Calculated properties

RPBE at r2SCAN's lattice gives the Li<sub>Ga</sub>–C<sub>O</sub> complex in monoclinic Ga<sub>2</sub>O<sub>3</sub> (charge +2, at a 6-fold site of Ga, 3-fold site of O and a 4-fold site of O, C1 symmetry) (remark: the structure may be metastable in r2SCAN) a mean distance from C to 2 O neighbours (for the defect's C) of 1.303 Å and a mean distance from Li to 2 O neighbours (for the defect's Li) of 1.825 Å.